First-principles data

DFT-r2SCAN gives vacancy-assisted rhodium migration in Ti3SiC2 (space group P6_3/mmc) (substitutional on the Si site, paired with V_Si) a Bader charge on Rh at the saddle point of -1.41 e, a μ(Rh) at the transition state of 0 Bohr magnetons, a V_rel (saddle point) of 6.0 Å3, a shortest Rh-Si interatomic distance at the saddle point of 2.40 angstrom and a shortest Rh-Ti interatomic distance at the saddle point of 2.61 angstrom.
DFT-r2SCAN gives rhodium hopping between interstitial positions in Nb2N (space group P-31m) a Bader charge on Rh at the saddle point of -1.10 e, a μ(Rh) at the transition state of 0 Bohr magnetons, a V_rel (saddle point) of 16.2 Å3, a shortest Rh-Nb interatomic distance at the saddle point of 2.21 angstrom and a shortest Rh-N interatomic distance at the saddle point of 2.76 angstrom.